Simulation summary

Q: What does r2SCAN+rVV10 give for a free-standing (001) film of 3 cation layers cut from polar orthorhombic (Pca21) HfO2 (polar axis c, 1×2 cell, with 1 × (O²⁻ added on the positive face and O²⁻ taken off on the negative face) per 52 Å² cell) (remark: not checked against measurements; the bare film is only metastable; it may have no barrier to the lower form; only metastable)?
A: The energy change from the bare film (per pair of charges put on the faces, negative if favorable) is -2.078 eV and the change in ionisation energy from the bare film (from the bulk band edge, mean of both faces) is 0.60 eV.

Q: What does HISS give for Ag_i in α-Al2O3 (total magnetization (μB): 0 for q = +1, 1 for q = 0) (remark: the same atoms are lower as another defect; one charge is never the lowest (negative U); from an extrapolated curve; such barriers missed their lab check, and real ones can be far lower)?
A: The classical capture barrier from the configuration-coordinate curves (electron capture at charge +1) is 0.02 eV and the Marcus capture barrier (electron capture at charge +1) is 0.00 eV.

Q: What does rev-vdW-DF2 give for the reaction Rh(acac)(CO)2* → Rh(CH3C(O)CHC(CH2)O)(CO)2* + H* on Rh(111) precovered with 11.4 Al per nm² (1.57 nm² cell, acac: acetylacetonate) (remark: this method missed its lab check on clean surfaces' barriers; the layer has a lower arrangement that the search missed; the surface itself rearranges; the search may have missed a lower arrangement of the layer; further bonds break past the saddle)?
A: The energy of the transition state relative to the gas-phase reactant is -2.87 eV.

Task: estimate the HSE06 result for As_Se in Ge4SeS3 (No. 2) (ordered alloy) (remark: not checked against measurements).
Answer: zero phonon line (electron capture at charge 0) 1.33 eV, relaxation energy (electron capture at charge 0) 0.26 eV, mean phonon energy (electron capture at charge 0) 20 meV, lower bound on the Huang Rhys factor (electron capture at charge 0) 12.9, classical barrier to nonradiative capture (electron capture at charge 0) 1.10 eV and emission peak if radiative (electron capture at charge 0) 1.07 eV

Q: What does r2SCAN give for vanadium (V, which isn't a vacancy) on Ga's site in α-Ga2O3 (R-3c)?
A: The distance from the V atom to its nearest neighbour, O (charge +2) is 1.77 Å, the displacement of the V atom from the lattice site (charge +2) is 0.01 Å, the distance from the V atom to its nearest neighbour, O (charge +1) is 1.80 Å, the displacement of the V atom from the lattice site (charge +1) is 0.06 Å, the distance from the V atom to its nearest neighbour, O (charge 0) is 1.97 Å and the displacement of the V atom from the lattice site (charge 0) is 0.04 Å.

Task: estimate the harmonic transition-state theory on r2SCAN+rVV10//rev-vdW-DF2 result for the reaction SiH4* → SiH3* + H* on Ni-terminated δ-Ni2Si(100) (axes b < a < c) precovered with 1.9 (EtCp) per nm² (lateral cell area: 1.57 nm²) (remark: the same calculation in rev-vdW-DF2 missed its lab check on clean surfaces' barriers; any barrier to entering the layer is left out).
Answer: log10 of the reaction probability per collision from the gas (300 °C, if the layer doesn't block it) 0.0

Task: estimate the PBE0-D3(BJ)//ωB97X-D3(BJ) result for the gas-phase dissociative ionization e⁻ + CoCp(NCMe) → Co(NCMe)⁺ + Cp + 2 e⁻ (NCMe: acetonitrile) (remark: not checked against measurements; a ground state's spin is unsure).
Answer: thermochemical threshold energy at 0 K 9.31 eV

Q: What does optB88-vdW//rev-vdW-DF2 give for SiH2Cl2 adsorbed on Si-terminated IrSi(011) (axes b < a < c) precovered with 2.5 CH2CHCH2 per nm² (lateral cell area: 1.57 nm²) (remark: the same calculation in rev-vdW-DF2 missed its lab check on clean surfaces)?
A: The adsorption energy (negative if bound) is -0.49 eV.